With DFT (r2SCAN), we obtain for Ac<sub>3</sub>LaN<sub>4</sub> in No. 65 an average Bader charge of La of 1.83 e, an average Bader charge of Ac of 1.93 e and an average Bader charge of N of -1.90 e.

Calculations on Ga<sub>2</sub>PdRh<sub>4</sub>Sc in No. 123 with DFT (r2SCAN) yield an average Bader charge of Sc of 1.58 e, an average Bader charge of Rh of -0.59 e, an average Bader charge of Pd of -0.16 e and an average Bader charge of Ga of 0.46 e.